Calculated properties

| crystal | case | theory | remark | log10 of the rate constant of the reaction from the adsorbed state in s⁻¹ (250 °C) |
|---|---|---|---|---|
| dimerized Si(100)-(2×1) surface saturated with one H atom per dimer atom | reaction Si-H* + HfI4 → Si-HfI3* + HI, 1.18 nm² surface unit cell, gas-phase pressure of 10 Pa | transition-state theory on optB88-vdW//r²SCAN+rVV10 | r2SCAN+rVV10 missed its lab check on sticking probabilities; with estimated vibrations | -3.9 |